Simulation summary

C4CoSc3 (Immm), (010)-oriented surface, film 4.3 angstroms in thickness / PBEsol / surface formation energy: 2.45 J/m2
beta-Y2Si2O7 (C2/m), (110) surface, 10.7 Å film / MACE-MPA-0 (machine-learned potential) / surface formation energy: 1.01 J/m2
Al2Cu (Cmcm), (010)-oriented surface, film 5.8 angstroms in thickness / PBE+D3 (remark: doubtful: it includes the strain energy of another functional's geometry) / surface formation energy: 1.54 J/m2
chalcopyrite N2NaP, (110)-oriented surface, film 8.8 angstroms in thickness / PET-OMat-S (machine-learned potential) / surface formation energy: 1.38 J/m2
rock-salt baria (Fm-3m), (001)-oriented surface, film 11.0 angstroms in thickness / LDA (remark: doubtful: it includes the strain energy of another functional's geometry) / surface formation energy: 0.45 J/m2
GaInSb2 (P3m1), (11-20)-oriented surface, film 9.1 angstroms in thickness / PET-MAD-S 1.6 (machine-learned potential) / surface formation energy: 0.42 J/m2
scheelite-type silver(I) perrhenate, (001)-oriented surface, film 11.6 angstroms in thickness / rSCAN (remark: doubtful: it includes the strain energy of another functional's geometry) / surface formation energy: 0.29 J/m2
Al3AsP2 (Imm2), (010)-oriented surface, film 11.8 angstroms in thickness / PET-MAD-S 1.6 (machine-learned potential) / surface formation energy: 0.98 J/m2
O4SiSn (Pmn21), (100)-oriented surface, film 7.4 angstroms in thickness / PBEsol / surface formation energy: 1.64 J/m2
InO3Sc (R-3), (0001)-oriented surface, film 14.5 angstroms in thickness / LDA (remark: doubtful: it includes the strain energy of another functional's geometry) / surface formation energy: 1.32 J/m2
Ta2Co (I4/mcm), (101) surface, 5.8 Å film / revPBE (remark: doubtful: it includes the strain energy of another functional's geometry) / surface formation energy: 2.93 J/m2
GaInS3 (C2/m), (001)-oriented surface, film 14.0 angstroms in thickness / PBEsol / surface formation energy: 0.68 J/m2